Calculated properties

Crystal; Space group; Case; Theory; Remark; Largest moment on an atom in PBEsol [μB]
DyFeSi; No. 129; compare: mixture; DFT-PBEsol; 4f moments left out; 0.00
PrNiRhAs₂; No. 129; compare: mixture; DFT-PBEsol; 4f moments left out; 0.00